Q: What does HSE06 give for a substitutional titanium impurity at the silicon site next to a substitutional oxygen impurity at the carbon site in 4H-CSi (4H polytype, charge +1, spin 1/2, on the hexagonal site of C and the quasi-cubic site of Si, about Cs symmetry, nucleus: Si with 3 C at 1.83 to 1.86 Å and 1 O at 1.92 Å, 3.04 Å from the atom with the most spin) (remark: the isotropic part lacks core polarization)?
A: The A_iso(²⁹Si) is -8.76 MHz and the b(²⁹Si) (A∥ = a + 2b) is 0.17 MHz.

Task: estimate the PBEsol on HSE06 geometries result for selenium at a substitutional site next to platinum at a substitutional site in c-Si (charge +1, spin 1/2, about C1 symmetry, nucleus: Si with 4 Si at 2.35 to 2.36 Å, 5.93 Å from the atom with the most spin) (remark: sensitive to the k-mesh; the isotropic part lacks core polarization).
Answer: A_iso(²⁹Si) -24.6 MHz and b(²⁹Si) (A∥ = a + 2b) -2.63 MHz